When monoclinic As14 Cs8 Mo1 O4 (C2) is calculated with HSE06, the computed minimum direct band gap is 2.13 eV and the computed band gap including spin-orbit coupling is 2.09 eV.
When tetragonal Al3 Ge2 Sr1 (P4/nmm) is calculated with r2SCAN, the V/N is 21.4 Å³/atom.
When monoclinic As3 Be2 P1 Sn2 (C2) is calculated with G0W0 with spin-orbit coupling, the computed E$_{g}$ is 1.42 eV.
When triclinic Mo19 O48 (P1) is calculated with r²SCAN+U (remark: the magnetic order is undecided), the site magnetic moment (max.) is 1.62 Bohr magnetons, the magnetisation μ$_{0M}$ is 0.02 T and the energy change from FM to the most stable non-FM ordering is -12.5 meV per magnetic atom.
We ran r2SCAN on hexagonal Cu3 Ga1 O3 (P6$_{3}$/mmc) and found that its computed E$_{g}$ is 0.00 eV.
When monoclinic Ge1 Ni2 O5 Zn1 (C2/c) is calculated with r²SCAN+U, the net spin moment is 0.00 Bohr magnetons per atom.
We ran r2SCAN on Co15Ni2Pd (P-62m) and found that its E$_{f}$ is 0.03 eV per atom.
We ran r2SCAN on hexagonal Nb1 Sn1 (P6$_{3}$/mmc) and found that its E$_{f}$ is 0.25 eV per atom.
We ran PBEsol+DMFT at 600 K with a fixed double counting on Mg3Fe3SnGe2 (Pmmn) (double counting: fixed, bands: pbesol, kelvin: 600) and found that its smaller of the magnetic-ion shares of the valence and conduction band edge states in DMFT, taken as 0 when no gap exists or a wide band sets it is 0.00 %.
We ran r2SCAN on hexagonal C1 S2 V3 (P6$_{3}$/mmc) and found that its site magnetic moment (max.) is 1.57 Bohr magnetons, its magnetisation μ$_{0M}$ is 0.00 T, its absolute spin polarisation at the Fermi level is 0.00 % and its energy change from FM to the most stable non-FM ordering is -73 meV per magnetic atom.
We ran PBEsol on orthorhombic As1 Ga2 Ni3 (Pnma) and found that its crystallographic density D$_{x}$ is 8.23 g/cm³, its decomposition energy (negative if stable) is 32 meV per atom and its DOS(E$_{F}$) is 0.33 per eV per atom.
When a (110)-oriented surface of cubic F6 Na1 Sb1 (Ia-3) is calculated with r2SCAN, the surface energy σ is 0.16 J/m^2.
We ran r2SCAN on Mn3Co2Al3 (P4/mmm) and found that its net spin moment is 0.00 Bohr magnetons per atom.
We ran r2SCAN on triclinic Al1 Ge3 Mo1 N5 (P1) and found that its computed E$_{g}$ is 0.00 eV.
We ran r²SCAN+rVV10 on orthorhombic Al1 N1 O4 (Pca2$_{1}$) and found that its V/N is 10.5 Å³/atom.
We ran r2SCAN on NaSbO3 (C2/c) and found that its crystallographic density D$_{x}$ is 4.65 g/cm³, its decomposition energy (negative if stable) is 48 meV per atom and its cohesive energy is 4.17 eV per atom. When NaSbO3 (brizziite, R-3) is measured, the density is 4.82 g/cm³ (specific gravity).